Calculated properties

According to r2SCAN, LiAlO2 in P63mc has an incompressibility of 152 GPa.
At the HSE06 level, K₂SnO₂ in P2₁2₁2₁ shows an average volume per atom of 22 Å^3/atom.
At the r2SCAN+rVV10 level, MgZr₂N in P6₃/mmc shows a magnetic moment of 0.0 μ_B/atom.
According to r2SCAN+rVV10, CsGaSe₂-mC16 in C2/c has a magnetic moment of 0.0 μ_B/atom.
At the r2SCAN+rVV10 level, spinel Y₂CdTe₄ in Fd3̄m shows a theoretical Eg of 0.3 eV.
According to r2SCAN+U+rVV10, PtV₂Br₆ in P3̄1m has a theoretical smallest direct gap of 1.28 eV.
According to r2SCAN+rVV10, MnAlSb₂O₆ in P1̄ has a site magnetic moment (max.) of 3.20 μB, a saturation magnetic polarisation Js of 0.00 T and an energy by which FM order is favored over the best competing order of -25.9 meV per magnetic atom.
According to G₀W₀@HSE06, ZnCrF₆ in R3̄ (start: HSE06) has a G0W0 quasiparticle band gap with an HSE06 starting point of 4.80 eV, a minimum spin-conserving direct band gap (HSE06+G0W0) of 4.91 eV, an energy separation between spin-up and spin-down conduction band minima from one-shot GW on HSE06 of 1.24 eV and a splitting between majority- and minority-spin valence band edges in HSE06-based G0W0 of 1.34 eV.
According to r2SCAN, La₂MgO₄ in P4₂/ncm has an average volume per atom of 14 Å^3/atom.
According to HSE06, cubic perovskite rubidium magnesium trifluoride in Pm3̄m has a theoretical smallest direct gap of 9.73 eV.
According to a study of an altermagnet's splitting in HSE06 (with r2SCAN+rVV10's k-mesh correction), CsMn₂AsTe in I4mm has a mean AM spin splitting at the HSE06 level of 0.347 eV.
At the r2SCAN+D4 level, SbBO₃ in P2₁ shows an average volume per atom of 14 Å^3/atom.
At the r2SCAN level, YThTeBr5 in Pm shows an ε_elec from r2SCAN of 5.34.
According to r2SCAN, Ni₆Ge₂C in P6̄2m has a theoretical Eg of 0.0 eV.
According to HSE06+D3, stannous chlorofluoride in Pnma has a theoretical smallest direct gap of 4.23 eV, a mass density of 4.36 g cm⁻³ and a decomposition energy (negative if stable) of -4 meV per atom.
According to PBE, Hf₄TaAu₅ in P4/n has a theoretical Eg of 0.0 eV.